{"formula": "amorphous In-Ga-Zn-O (In:Ga:Zn = 4:1:1)", "case": "In atom (bonded to 6 O at 2.09 to 2.40 Å), defect-free, quenched sample 3", "xc": "r2SCAN with semicore states", "remark": "such values missed their lab check, which had only other elements; a learned potential made the glass", "QCC C_Q for In-115 [MHz]": -124}
{"formula": "amorphous In-Ga-Zn-O (In:Ga:Zn = 2:1:1)", "case": "In atom (bonded to 6 O at 2.11 to 2.62 Å), defect-free, quenched sample 6", "xc": "LAK on r2SCAN geometries", "remark": "such values missed their lab check, which had only other elements; a learned potential made the glass", "QCC C_Q for In-115 [MHz]": 318}
{"formula": "amorphous InGaZnO4", "case": "In atom (bonded to 5 O; 3.61 Å from the defect) at interstitial H (charge +1; as a hydroxyl; nearest metals Zn at 2.2 Å, In at 2.6 Å, Ga at 2.7 Å, In at 2.8 Å and Ga at 2.9 Å)", "xc": "LAK on r2SCAN geometries", "remark": "such values missed their lab check, which had only other elements; a learned potential made the glass", "QCC C_Q for In-115 [MHz]": -158}
{"formula": "amorphous In-Ga-Zn-O (In:Ga:Zn = 2:1:3)", "case": "In atom (bonded to 5 O; to 6 O without the defect; 3.70 Å from the defect) at interstitial H (charge -1; as H on metal; nearest metals Ga at 1.6 Å, Ga at 2.0 Å, Zn at 2.6 Å, Zn at 3.1 Å and In at 3.3 Å)", "xc": "r²SCAN", "remark": "such values missed their lab check, which had only other elements; a learned potential made the glass; usually not the lowest form at this charge", "QCC C_Q for In-115 [MHz]": 262, "quadrupole asymmetry parameter η": 0.53}
{"formula": "amorphous In-Ga-Zn-O (In:Ga:Zn = 5:1:6)", "case": "In atom (bonded to 6 O; to 5 O without the defect; 2.94 Å from the defect) at an O vacancy holding one H (charge +1; as H on metal; the missing O was bonded to 3 In; nearest metals In at 2.1 Å, In at 2.3 Å, In at 2.6 Å, In at 2.9 Å and In at 3.3 Å)", "xc": "HSE06 on r2SCAN geometries", "remark": "such values missed their lab check, which had only other elements; a learned potential made the glass", "QCC C_Q for In-115 [MHz]": -209}
{"formula": "amorphous In2O3", "case": "In atom (bonded to 6 O at 2.11 to 2.27 Å), defect-free, quenched sample 1", "xc": "r2SCAN with semicore states", "remark": "such values missed their lab check, which had only other elements; a learned potential made the glass", "QCC C_Q for In-115 [MHz]": -76}
{"formula": "amorphous In-Ga-Zn-O (In:Ga:Zn = 2:2:1)", "case": "In atom (bonded to 6 O; 2.63 Å from the defect) at interstitial H (charge -1; as a hydroxyl; nearest metals Zn at 2.5 Å, In at 2.6 Å, In at 2.6 Å, Zn at 2.9 Å and Ga at 3.0 Å)", "xc": "HSE06 on r2SCAN geometries", "remark": "such values missed their lab check, which had only other elements; a learned potential made the glass; metals trap two of the electrons, and in HSE06 such forms are almost never as stable as charge +1; includes a lasting rearrangement of the glass", "QCC C_Q for In-115 [MHz]": -180}
{"formula": "amorphous In-Zn-O with In:Zn = 1:2", "case": "In atom (bonded to 5 O; 3.56 Å from the defect) at interstitial H (charge -1; as H on metal; nearest metals Zn at 1.7 Å, Zn at 1.7 Å, Zn at 1.8 Å, Zn at 2.8 Å and In at 3.2 Å)", "xc": "LAK on r2SCAN geometries", "remark": "such values missed their lab check, which had only other elements; a learned potential made the glass; it may ionize in a larger cell; usually not the lowest form at this charge", "QCC C_Q for In-115 [MHz]": 132}
{"formula": "amorphous In-Zn oxide (In:Zn = 1:3)", "case": "In atom (bonded to 5 O at 2.09 to 2.16 Å), defect-free, quenched sample 2", "xc": "r2SCAN with semicore states", "remark": "such values missed their lab check, which had only other elements; a learned potential made the glass", "QCC C_Q for In-115 [MHz]": 154}
{"formula": "amorphous In-Ga-Zn-O (In:Ga:Zn = 3:1:2)", "case": "In atom (bonded to 5 O at 2.05 to 2.34 Å), defect-free, quenched sample 5", "xc": "LAK on r2SCAN geometries", "remark": "such values missed their lab check, which had only other elements; a learned potential made the glass", "QCC C_Q for In-115 [MHz]": -138}
{"formula": "amorphous In-Ga-Zn-O (In:Ga:Zn = 1:2:1)", "case": "In atom (bonded to 6 O; 2.85 Å from the defect) at interstitial H (charge -1; as H on metal; nearest metals Zn at 1.6 Å, In at 1.9 Å, Ga at 2.8 Å, In at 2.9 Å and In at 2.9 Å)", "xc": "r²SCAN", "remark": "such values missed their lab check, which had only other elements; a learned potential made the glass; usually not the lowest form at this charge", "QCC C_Q for In-115 [MHz]": 148, "quadrupole asymmetry parameter η": 0.65}
{"formula": "amorphous In-Ga-Zn-O (In:Ga:Zn = 10:1:1)", "case": "In atom (bonded to 5 O at 2.09 to 2.27 Å), defect-free, quenched sample 2", "xc": "r²SCAN", "remark": "such values missed their lab check, which had only other elements; a learned potential made the glass", "QCC C_Q for In-115 [MHz]": -125, "quadrupole asymmetry parameter η": 0.49}